DFT results

At the RPBE ΔSCF on r²SCAN+rVV10 geometries level, a C atom (in C14H17Ru; bonded to 2 H and C, and to Ir of the surface) of the adsorbed product of the step Ru(EtCp)2 → C14H17Ru* + H* (Ru(EtCp)2 dissociates at a C-H bond of an ethyl's CH3) on p(2×2)-O/Ir(111) (0.25 ML, fcc hollow) (0.98 nm⁻² coverage) (remark: its lab check passed, but had no case like this; the product may have lower forms) shows a C 1s BE (vs. EF, one-point calibration to experiment) of 282.85 eV.

At the r²SCAN with HSE06 band edges level, interstitial Ti in BN [F-43m] (remark: a lower state may be missing) shows a most positive stable charge state of 4 e and a lower limit of the stable charge states of -1 e.

At the rev-vdW-DF2//r²SCAN+rVV10 level, the reaction Hf(NMe2)4 → C8H23HfN4* + H* (by C-H scission; Hf(NMe2)4 = tetrakis(dimethylamido)hafnium) at a full inhibitor layer of butanethiol (bound by BuSH → C4H9S* + ½ H2; 6.1 per nm²), less one molecule per cell, on clean Cu(111) (simulation cell cross-section 1.48 nm²) (remark: not checked against measurements; a higher saddle may lie on the way) shows a ΔETS (vs. separated reactants) of 2.43 eV and an activation barrier relative to the adsorbed state of 3.02 eV.

According to r²SCAN on HSE06 geometries, the Ti_{Hf}-V_{O} complex in monoclinic HfO2 [#14] (charge +1, spin 1/2, on the O site with 3 Hf at a mean 2.08 Å, about C1 symmetry, nucleus: Ti with 6 O at 1.96 to 2.28 Å, part of the defect and with the most spin) has a ∫(ρ↑ − ρ↓) dV over the atom's Voronoi cell of 0.817 electrons.

According to HSE06, the Ge_{Zr}-O_{i} complex in monoclinic ZrO2 (ground-state structure at each charge state q) (remark: the supercell may bias an open shell's anisotropy; not checked against measurements) has a change in charged-state formation energy at EF = VBM, q = +1, hydrostatic ΔV/V = -1.5% of 31 meV, a change in charged-state formation energy at EF = VBM, q = +1, hydrostatic ΔV/V = +1.5% of -74 meV, a formation enthalpy change of the defect in charge state +1 with -2% equibiaxial strain in the (001) plane, Fermi energy at the valence-band edge of -203 meV, a formation enthalpy change of the defect in charge state +1 with +2% equibiaxial strain in the (001) plane, Fermi energy at the valence-band edge of 23 meV, a change in defect formation energy at -1% strain under uniaxial stress along [100], charge state +1, Fermi level at the VBM of -59 meV and a change in defect formation energy at +1% strain under uniaxial stress along [100], charge state +1, Fermi level at the VBM of 53 meV.

According to transition-state theory on r²SCAN-D4//PBE0-D3(BJ), the gas-phase reaction TaCl4(OEt) → TaHCl4 + MeCHO (remark: not checked against measurements; the saddle lies below the separated products) has a base-10 logarithm of the high-pressure limiting rate constant (in s⁻¹) at 200 °C of -7.3, a base-10 logarithm of the high-pressure limiting rate constant (in s⁻¹) at 300 °C of -3.7 and a base-10 logarithm of the high-pressure limiting rate constant (in s⁻¹) at 400 °C of -1.2.

According to PBE0-D3(BJ)//ωB97X-D3(BJ), the gas-phase conversion of HfCl4 to Hf(HCOO)Cl3 via protonolysis by HCOOH with release of HCl (remark: the same calculation in ωB97M-V missed its lab check on transition metals' reaction enthalpies) has a ΔrH(298 K) of 2.8 kJ mol⁻¹.

According to r²SCAN+rVV10, a parallel bilayer of HfSe2 on GaSe in AbbA BcA stacking (sites lettered from the bottom, anions in capitals, strained to a common lattice) (remark: not checked against measurements) has an Ev(Γ) vs. top-surface vacuum level of -5.918 eV, a projected weight of the highest-energy valence band state on layer 1 from the bottom of 0.00 %, a projected weight of the highest-energy valence band state on layer 2 from the bottom of 100 %, an EC(M) − E_vac,top of -4.984 eV, a contribution of layer 1 from the bottom to the conduction band minimum of 1 % and a contribution of layer 2 from the bottom to the conduction band minimum of 99 %.

According to rev-vdW-DF2, the reaction CCN* → CN* + C* on Rh(211) (remark: this method missed its lab check) has an Ea from the adsorbed reactant of 0.77 eV.

At the RPBE//r²SCAN+rVV10 level, the reaction SiH3Cl(g) → SiH2Cl* + H* (dissociative adsorption) at neighbouring atoms of two dimers in one row (bare Ge and bare Ge) on clean Ge(001)-2×1 (2.56 nm² cell) (remark: r2SCAN+rVV10 missed its lab check on barriers) shows an Ea from the adsorbed state of 0.36 eV, a relative energy of the transition state (zero = separated reactants) of 0.61 eV, an activation energy of the reverse reaction of 1.20 eV and an energetic span of the reaction path (largest rise from any state to a later one) of 0.61 eV.

According to transition-state theory on r²SCAN+rVV10, butylphosphonic acid adsorbed on bare W(110) (1.13 nm² cell, gas at 10 Pa) has a log₁₀ of the equilibrium fractional surface coverage of the undissociated molecule at 250 °C, reactions excluded of 0.0.

At the transition-state theory on ωB97M(2)//PBE0-D3(BJ) level, the gas-phase reaction MoBr5 + NH3 → MoBr4(NH2) + HBr (remark: not checked against measurements; the barrier from the reactants' complex may be much higher) shows a common logarithm of the pseudo-unimolecular rate constant in s⁻¹ at 200 °C with the co-reactant at 100 Pa of -3.2, a common logarithm of the pseudo-unimolecular rate constant in s⁻¹ at 300 °C with the co-reactant at 100 Pa of -2.3 and a common logarithm of the pseudo-unimolecular rate constant in s⁻¹ at 400 °C with the co-reactant at 100 Pa of -1.7.

According to LDA, perovskite SrTiO3 with 2 Ca for Sr in 8 formula units (one quasi-random cell, stress-free, space group Pmm2, pseudocubic axes a ≤ b ≤ c) (remark: not checked against measurements; the perovskite cell's tilts and polarity may come from its cation order; omits the quantum motion that keeps real SrTiO3 non-polar; includes local shifts around the defects) has an average polar shift of Ti in the a direction of 0.000 Å, a mean Ti polar displacement ⟨ub⟩ of 0.000 Å and a mean Ti polar displacement along the c axis of 0.076 Å.

According to r²SCAN-D4//ωB97X-D3(BJ), the reactant complex of the gas-phase oxidative addition RhCp + SiH2Cl2 → RhH(SiHCl2)Cp (triplet spin state) (remark: not checked against measurements) has an enthalpy relative to the separated reactants at 298 K of -103.3 kJ mol⁻¹.

At the scalar-relativistic PBE0 level, the yttrium–lead neutral-atom pair in isolation (classical trajectories on the repulsive branch of the lowest potential curve found, at the stated c.m. energy) (remark: not checked against measurements) shows a MTCS at 100 eV of 5.79 Å², a MTCS at 300 eV of 3.64 Å², a MTCS at 1000 eV of 2.06 Å² and a MTCS at 3000 eV of 1.13 Å².

According to detailed balance with unit sticking on RPBE//rev-vdW-DF2, adsorbed CO on Ni–Si-terminated NiSi(010) (lattice constants ordered b < a < c) (remark: the same calculation in rev-vdW-DF2 missed its lab check on binding energies) has a log10 of the thermal desorption rate constant k_des in s⁻¹ at 200 °C of 7.1, a log10 of the thermal desorption rate constant k_des in s⁻¹ at 300 °C of 8.5 and a log10 of the thermal desorption rate constant k_des in s⁻¹ at 400 °C of 9.5.

At the r²SCAN+rVV10 level, the band of the antisymmetric deformation of GeH3 bonded to Ge (4 modes per cell) at the reacting site after the step Ge2H6(g) → GeH3* + GeH3* (at neighbouring atoms of two dimers in one row (bare Ge and bare Ge)) on otherwise H-passivated Si(001)-(2×1) surface (supercell cross-section 2.4 nm²) (remark: not checked against measurements; this method's intensities are noisy on Si and Ge, and weak ones by twofold or more; the product may have lower forms) shows an infrared intensity per cell for polarization perpendicular to the surface of 5.0 km/mol.

At the DD-PBE0 level, H interstitial in an amorphous In-Ga mixed oxide (In:Ga = 2:1 by moles of metal) (EF − E_CBM = 0, Δμ = 0 with respect to ½H2) (remark: a learned potential made the glass; not checked against measurements) shows a standard deviation over samples of the formation energy at the most stable site, charge +1 of 0.13 eV and a standard deviation σ over samples of the formation energy E_f(q = -1) at each sample's most stable site, with q = -1 limited to hydride geometries of 0.21 eV.

At the ωB97M-V//ωB97X-D3(BJ) level, gaseous As(CF3)3 (name: tris(trifluoromethyl)arsine) shows a weight of As-centered 4p orbitals in the relaxed anion's excess-electron orbital of 48 %, a weight of C-centered 2p orbitals in the relaxed anion's excess-electron orbital of 15 %, a weight of C-centered 2s orbitals in the relaxed anion's excess-electron orbital of 15 %, a weight of F-centered 2p orbitals in the relaxed anion's excess-electron orbital of 10 %, a weight of As-centered 4s orbitals in the relaxed anion's excess-electron orbital of 4 % and a residual weight of the relaxed anion's extra-electron orbital after projecting out the occupied free-atom shells of 7 %.

According to rev-vdW-DF2, tmeda adsorbed on Al/Ni-terminated NiAl(110) (tmeda: tetramethylethylenediamine) has an adsorption zero-point energy difference, adsorbed minus free state of 0.07 eV, a net QTAIM charge on the adsorbate of -0.21 e, a work function change upon adsorption at one adsorbate per 0.94 nm² of -1.88 eV and a maximum harmonic vibrational wavenumber of the adsorbate of 3024 1/cm.

According to LDA on r²SCAN+rVV10 geometries, a 180° ferroelectric domain wall lying in the (11-20) plane of wurtzite CuBr (armchair-type inversion domain boundary, (0001) biaxial strain -3%) (remark: not checked against measurements; a lower form on the path isn't counted) has a DW energy of -14.4 mJ/m².

At the HSE06 level, regular network Al-O bond near the interface of a-SiO2 with an a-Al2O3 overlayer (0.6 Å into the amorphous Al2O3 from interface 1, total charge 0, reaction: Al-O + H2O → Al-OH + H-O) (remark: one path at one site in one model; the bonds that change differ from those named; an end point may not be fully relaxed; not checked against measurements) shows a relative energy of the initial state (zero: separated neutral site and H2O gas molecule) of -0.97 eV.

At the ωB97M-V//ωB97X-D3(BJ) level, gaseous YI2 (name: yttrium diiodide) (remark: not checked against measurements; probably a little low, as the bonds to iodine come out too short) shows a vertical electron affinity (VEA) of 1.57 eV and an anion vertical electron detachment energy (VEDE) of 1.81 eV.

At the binary-encounter-Bethe (BEB) theory on Hartree-Fock orbitals with an ωB97M-V threshold level, gaseous pyrrolidine (remark: not checked against measurements) shows an electron kinetic energy at the ionisation cross-section peak (E_peak) of 77 eV.

At the r²SCAN-D4//ωB97X-D3(BJ) level, the gas-phase dissociative ionization e⁻ + TiCp2Me2 → TiCp2Me + CH3⁺ + 2 e⁻ (remark: not checked against measurements) shows a thermochemical threshold Eth(0 K) of 11.83 eV.

At the transition-state theory on rev-vdW-DF2//r²SCAN+rVV10 level, the reaction GeH2* → Ge* + H2(g) (elimination from an adsorbed fragment; the group's H leaves with one of its own H atoms) bridging the two atoms of one dimer (Ge and Ge) on otherwise bare Si(001)-2×1 with a single-atomic-layer Ge termination (periodic surface cell, 2.36 nm²) (remark: not checked against measurements; the surface rearranged as it relaxed) shows a log₁₀ of the first-order rate constant for barrier crossing at 400 °C, in s⁻¹ of 6.7, a log₁₀ of the first-order rate constant for barrier crossing at 600 °C, in s⁻¹ of 8.1, a log₁₀ of the first-order rate constant for barrier crossing at 800 °C, in s⁻¹ of 9.1 and a log₁₀ of the first-order rate constant for barrier crossing at 1000 °C, in s⁻¹ of 9.7.

At the RPBE//r²SCAN+rVV10 level, the etch step HCl(g) → Cl (on 3 Y) + H (on 1 O) (HCl splitting its H-Cl bond, starting over Y and O) on fluorinated (111) surface of bixbyite Y2O3 bearing 3.1 bridging fluorine atoms per square nanometer (supercell cross-section 1.94 nm²) (remark: not checked against measurements) shows a ΔE (separated reactants → product) of -1.99 eV.

At the r²SCAN+rVV10//rev-vdW-DF2 level, RuO(CH3)F3* + H* -> RuOF3* + CH4* on Ru (0001) (remark: this method puts whole depositions too far uphill) shows a reaction energy with each species adsorbed separately of 0.12 eV.

According to HSE06, an added N atom (bonded to 3 Si at 1.81 to 1.82 Å; 4.2 Å into the Si from the interface) at N on Si's site with added H (charge 0; 3.5 Å into the Si from the interface) in a stack of SiO2-covered Si(001) (remark: one small model of the interface) has a ground-state N partial charge from intrinsic atomic orbitals of -0.97 e.

According to HSE06 on r²SCAN geometries, an O atom (bonded to 1 In and 2 Ga at 1.83 to 2.25 Å) in amorphous phase of InGaZnO4 (270 K/ps quench) (defect-free quenched configuration #8) (remark: such values missed their lab check; a learned potential made the glass; the sign means little, as η is near 1) has a C_Q(¹⁷O) of -3.94 MHz.

According to LAK on r²SCAN geometries, an O atom (bonded to 2 Ga and 1 Zn; 3.50 Å from the defect) at interstitial H (charge -1; as a hydroxyl; nearest metals Zn at 2.4 Å, Ga at 2.4 Å, Zn at 2.4 Å, Zn at 2.7 Å and Zn at 2.7 Å) in a-Ga-Zn-O (cation ratio Ga:Zn = 1:2) (remark: such values missed their lab check; a learned potential made the glass; metals trap two of the electrons, and in HSE06 such forms are almost never as stable as charge +1) has a C_Q(¹⁷O) of 4.65 MHz.

At the scalar-relativistic PBE0 level, the technetium–tantalum neutral-atom pair in isolation (lowest-energy state found, zero impact parameter, as a function of c.m. collision energy) (remark: not checked against measurements; lacks spin-orbit coupling, which matters here) shows a minimum interatomic separation R_min in a collision at 1 eV of 1.621 Å, a minimum interatomic separation R_min in a collision at 3 eV of 1.579 Å, a minimum interatomic separation R_min in a collision at 10 eV of 1.486 Å, a minimum interatomic separation R_min in a collision at 30 eV of 1.344 Å and a minimum interatomic separation R_min in a collision at 100 eV of 1.139 Å.